Relaxed structures from a DFT study of CHCCHCC adsorbed on Al/Co-terminated CoAl(110) precovered with 6.6 O per nm²

They can include metastable forms and reference structures, such as a clean host or a free molecule. Learned potentials proposed many of the starting structures, and made any amorphous part.

A slab (Al32C5Co32H2O6), relaxed in rev-vdW-DF2 with the first 32 atoms held:
77
Lattice="9.8332 0 0 -3.2777 9.2708 0 0 0 22.5" pbc="T T F"
Al 0 0 6
Co 2.458 0 6
Al 4.917 0 6
Co 7.375 0 6
Co -0.819 2.318 6
Al 1.639 2.318 6
Co 4.097 2.318 6
Al 6.555 2.318 6
Al -1.639 4.635 6
Co 0.819 4.635 6
Al 3.278 4.635 6
Co 5.736 4.635 6
Co -2.458 6.953 6
Al 0 6.953 6
Co 2.458 6.953 6
Al 4.917 6.953 6
Co 0.819 1.159 8.007
Al 3.278 1.159 8.007
Co 5.736 1.159 8.007
Al 8.194 1.159 8.007
Al 0 3.477 8.007
Co 2.458 3.477 8.007
Al 4.917 3.477 8.007
Co 7.375 3.477 8.007
Co -0.819 5.794 8.007
Al 1.639 5.794 8.007
Co 4.097 5.794 8.007
Al 6.555 5.794 8.007
Al -1.639 8.112 8.007
Co 0.819 8.112 8.007
Al 3.278 8.112 8.007
Co 5.736 8.112 8.007
Co 2.459 0.002 9.968
Al 9.807 0.012 9.96
Al 1.611 2.303 10.01
Co 4.08 2.312 9.99
Al 6.532 2.341 10.011
Al -1.62 4.636 9.954
Al 3.288 4.642 10.029
Co 5.742 4.665 10.012
Al 0.038 6.924 9.952
Co 7.367 6.94 9.957
Al 4.91 6.991 10.011
Al 1.64 9.253 9.977
Co 7.356 0.03 10.105
Co 9.001 2.309 10.098
Co 0.84 4.613 10.116
Co 2.466 6.955 10.122
Co 5.607 1.173 11.845
Co 7.403 3.586 11.839
Co 2.524 3.364 11.867
Co -0.762 5.819 11.908
Co 4.192 5.83 11.893
Al -1.622 8.033 11.865
Co 0.748 8.087 11.947
Co 0.793 1.008 11.963
Co 5.857 8.209 11.952
Al 3.187 1.041 12.121
Al 4.97 3.516 12.208
Al 6.637 5.883 12.153
Al 8.088 1.216 12.433
Al 0.057 3.401 12.366
Al 3.324 8.126 12.38
Al 1.716 5.708 12.65
O 4.005 2.294 13.095
O 6.681 0.424 13.241
O 8.425 2.814 13.219
O 5.536 4.912 13.178
O 1.426 4.075 13.299
O 3.094 6.617 13.309
C 0.084 6.771 13.268
C 9.524 0.136 13.514
C 1.079 0.047 13.568
C -0.194 8.05 13.637
C -1.296 8.58 14.339
H 8.945 0.44 14.404
H -1.64 8.074 15.248

A slab (Al32C5Co32H2O6), relaxed in rev-vdW-DF2 with the first 32 atoms held:
77
Lattice="9.8332 0 0 -3.2777 9.2708 0 0 0 22.5" pbc="T T F"
Al 0 0 6
Co 2.458 0 6
Al 4.917 0 6
Co 7.375 0 6
Co -0.819 2.318 6
Al 1.639 2.318 6
Co 4.097 2.318 6
Al 6.555 2.318 6
Al -1.639 4.635 6
Co 0.819 4.635 6
Al 3.278 4.635 6
Co 5.736 4.635 6
Co -2.458 6.953 6
Al 0 6.953 6
Co 2.458 6.953 6
Al 4.917 6.953 6
Co 0.819 1.159 8.007
Al 3.278 1.159 8.007
Co 5.736 1.159 8.007
Al 8.194 1.159 8.007
Al 0 3.477 8.007
Co 2.458 3.477 8.007
Al 4.917 3.477 8.007
Co 7.375 3.477 8.007
Co -0.819 5.794 8.007
Al 1.639 5.794 8.007
Co 4.097 5.794 8.007
Al 6.555 5.794 8.007
Al -1.639 8.112 8.007
Co 0.819 8.112 8.007
Al 3.278 8.112 8.007
Co 5.736 8.112 8.007
Al 0.024 0.026 9.988
Al 4.922 0 9.984
Al 1.641 2.288 10.001
Co 4.077 2.317 10.039
Al 6.541 2.321 9.985
Co 8.999 2.317 10.012
Co 0.836 4.622 10.002
Al 3.305 4.637 9.991
Co 5.734 4.649 10.048
Al 8.187 4.648 9.981
Al 0.007 6.931 9.972
Co -2.453 6.961 10.043
Co 2.464 6.961 10.004
Al 4.935 6.952 9.994
Co 4.092 9.264 10.038
Co -0.825 9.249 10.082
Co 5.67 1.2 11.844
Co 0.836 8.07 11.812
Co 2.448 3.511 11.906
Co 7.396 3.462 11.859
Co -0.744 5.751 11.868
Co 4.066 5.852 11.884
Co 5.813 8.19 11.893
Co 0.738 1.339 12.086
Al -0.105 3.528 12.05
Al 8.123 1.179 12.19
Al 1.602 5.734 12.164
Al 3.216 1.139 12.302
Al 4.868 3.55 12.295
Al 3.36 8.206 12.321
Al 6.518 5.871 12.372
Al -1.655 8.08 12.48
O 2.801 6.705 13.12
O 6.826 0.467 13.227
O 4.456 2.061 13.173
O 6.265 4.275 13.154
O -1.833 6.464 13.208
O -0.215 8.851 13.182
C 6.424 9.049 13.357
C 1.56 4.022 13.541
C 1.172 2.686 13.604
C 0.431 0.652 14.136
H 1.727 4.634 14.44
C 0.943 1.8 14.686
H 1.1 2 15.749

A slab (Al32C5Co32H2O6), relaxed in rev-vdW-DF2 with the first 32 atoms held:
77
Lattice="9.8332 0 0 -3.2777 9.2708 0 0 0 22.5" pbc="T T F"
Al 0 0 6
Co 2.458 0 6
Al 4.917 0 6
Co 7.375 0 6
Co -0.819 2.318 6
Al 1.639 2.318 6
Co 4.097 2.318 6
Al 6.555 2.318 6
Al -1.639 4.635 6
Co 0.819 4.635 6
Al 3.278 4.635 6
Co 5.736 4.635 6
Co -2.458 6.953 6
Al 0 6.953 6
Co 2.458 6.953 6
Al 4.917 6.953 6
Co 0.819 1.159 8.007
Al 3.278 1.159 8.007
Co 5.736 1.159 8.007
Al 8.194 1.159 8.007
Al 0 3.477 8.007
Co 2.458 3.477 8.007
Al 4.917 3.477 8.007
Co 7.375 3.477 8.007
Co -0.819 5.794 8.007
Al 1.639 5.794 8.007
Co 4.097 5.794 8.007
Al 6.555 5.794 8.007
Al -1.639 8.112 8.007
Co 0.819 8.112 8.007
Al 3.278 8.112 8.007
Co 5.736 8.112 8.007
Al 0.008 0.003 10
Co 2.48 -0.001 10.042
Co 7.381 0.006 10.04
Al 1.641 2.31 9.953
Al 6.546 2.309 9.972
Co 8.992 2.312 10.039
Co 0.791 4.636 10.037
Al 3.283 4.622 9.987
Co 5.718 4.631 10.016
Al 8.178 4.645 10.006
Al 0.017 6.945 9.976
Co 2.477 6.952 10.02
Al 4.942 6.961 10.001
Al 1.661 9.264 9.975
Co 4.074 2.313 10.069
Co -2.421 6.964 10.054
Co 5.736 1.146 11.84
Co 7.251 3.492 11.841
Co 0.861 8.1 11.829
Co 0.93 1.208 11.901
Co 2.352 3.478 11.927
Co 4.069 5.803 11.857
Co 5.84 8.096 11.919
Co -0.771 5.828 11.998
Al -0.15 3.447 12.131
Al 1.63 5.75 12.147
Al 6.57 5.847 12.108
Al -1.64 8.11 12.227
Al 8.28 1.165 12.314
Al 4.81 3.506 12.312
Al 3.298 8.153 12.288
Al 3.259 1.126 12.574
O 2.843 6.633 13.144
O 4.702 1.941 13.208
O 8.395 2.714 13.185
O 6.027 4.509 13.161
O -0.25 8.749 13.215
O 4.64 8.927 13.205
C 1.573 2.251 13.261
C 1.47 3.548 13.674
C -0.085 5.385 13.766
C -1.221 6.078 13.826
C 0.646 4.373 14.437
H -1.9 6.395 14.619
H 0.363 4.096 15.458

A slab (Al32C5Co32H2O6), relaxed in rev-vdW-DF2 with the first 32 atoms held:
77
Lattice="9.8332 0 0 -3.2777 9.2708 0 0 0 22.5" pbc="T T F"
Al 0 0 6
Co 2.458 0 6
Al 4.917 0 6
Co 7.375 0 6
Co -0.819 2.318 6
Al 1.639 2.318 6
Co 4.097 2.318 6
Al 6.555 2.318 6
Al -1.639 4.635 6
Co 0.819 4.635 6
Al 3.278 4.635 6
Co 5.736 4.635 6
Co -2.458 6.953 6
Al 0 6.953 6
Co 2.458 6.953 6
Al 4.917 6.953 6
Co 0.819 1.159 8.007
Al 3.278 1.159 8.007
Co 5.736 1.159 8.007
Al 8.194 1.159 8.007
Al 0 3.477 8.007
Co 2.458 3.477 8.007
Al 4.917 3.477 8.007
Co 7.375 3.477 8.007
Co -0.819 5.794 8.007
Al 1.639 5.794 8.007
Co 4.097 5.794 8.007
Al 6.555 5.794 8.007
Al -1.639 8.112 8.007
Co 0.819 8.112 8.007
Al 3.278 8.112 8.007
Co 5.736 8.112 8.007
Al -3.269 9.255 9.944
Al 1.671 2.329 10.012
Co 4.091 2.319 10.047
Al 6.553 2.331 9.989
Co 9.012 2.303 9.985
Co 0.846 4.627 10.008
Al 3.286 4.62 10.042
Al 8.188 4.64 9.982
Al -0.005 6.937 9.99
Co -2.457 6.95 10.045
Co 2.463 6.956 10
Al 4.932 6.952 10.023
Al 1.648 9.269 9.968
Co 4.094 9.262 10.03
Co 2.456 0.001 10.06
Co 5.72 4.643 10.061
Co 5.69 1.18 11.821
Co 0.847 8.105 11.807
Co 0.732 1.187 11.887
Co 7.424 3.475 11.88
Co -0.733 5.695 11.889
Co 4.044 5.86 11.918
Co 5.851 8.222 11.935
Al -0.068 3.459 12.009
Al 1.595 5.819 12.136
Al 8.121 1.204 12.161
Co 2.302 3.533 12.22
Al 3.187 1.178 12.335
Al 4.844 3.542 12.31
Al 3.395 8.232 12.315
Al 6.502 5.883 12.388
Al -1.62 8.045 12.429
O 4.543 1.999 13.135
O 2.778 6.774 13.13
O 6.86 0.485 13.228
O 6.247 4.279 13.151
O -1.83 6.454 13.207
O -0.224 8.864 13.166
C 6.506 9.253 13.279
C 0.578 1.024 13.836
C 2.566 4.08 13.997
C 1.86 2.975 14.057
H 2.992 4.864 14.618
C 1.157 1.939 14.687
H 1.097 1.869 15.778

A slab (Al32Co32O6), relaxed in rev-vdW-DF2 with the first 32 atoms held:
70
Lattice="9.8332 0 0 -3.2777 9.2708 0 0 0 22.5" pbc="T T F"
Al 0 0 6
Co 2.458 0 6
Al 4.917 0 6
Co 7.375 0 6
Co -0.819 2.318 6
Al 1.639 2.318 6
Co 4.097 2.318 6
Al 6.555 2.318 6
Al -1.639 4.635 6
Co 0.819 4.635 6
Al 3.278 4.635 6
Co 5.736 4.635 6
Co -2.458 6.953 6
Al 0 6.953 6
Co 2.458 6.953 6
Al 4.917 6.953 6
Co 0.819 1.159 8.007
Al 3.278 1.159 8.007
Co 5.736 1.159 8.007
Al 8.194 1.159 8.007
Al 0 3.477 8.007
Co 2.458 3.477 8.007
Al 4.917 3.477 8.007
Co 7.375 3.477 8.007
Co -0.819 5.794 8.007
Al 1.639 5.794 8.007
Co 4.097 5.794 8.007
Al 6.555 5.794 8.007
Al -1.639 8.112 8.007
Co 0.819 8.112 8.007
Al 3.278 8.112 8.007
Co 5.736 8.112 8.007
Al 9.822 0.008 9.935
Al 1.619 2.303 9.992
Co 4.082 2.316 10.029
Al 6.529 2.337 10.011
Al -1.629 4.644 9.975
Al 3.279 4.635 10.018
Co 5.733 4.651 10.029
Al 0.025 6.936 9.992
Co -2.443 6.952 9.992
Al 4.924 6.977 9.992
Co -0.813 9.257 9.992
Al 1.635 9.259 9.976
Co 7.362 0.022 10.062
Co 8.989 2.322 10.061
Co 0.833 4.614 10.051
Co 2.483 6.947 10.052
Co 0.823 1.012 11.834
Co 5.875 8.157 11.833
Co 5.699 1.123 11.858
Co 2.437 3.423 11.864
Co 7.397 3.525 11.858
Co -0.868 5.83 11.872
Co 4.14 5.833 11.864
Co 0.769 8.145 11.872
Al 3.234 1.112 12.169
Al 6.585 5.851 12.17
Al -1.592 8.079 12.184
Al 0.023 3.377 12.29
Al 4.928 3.468 12.278
Al 1.612 5.812 12.304
Al 3.378 8.124 12.29
Al 8.259 1.113 12.51
O 6.796 0.371 13.231
O 3.699 2.518 13.176
O 8.471 2.74 13.231
O 1.195 4.334 13.206
O 5.414 4.944 13.176
O 2.868 6.699 13.205
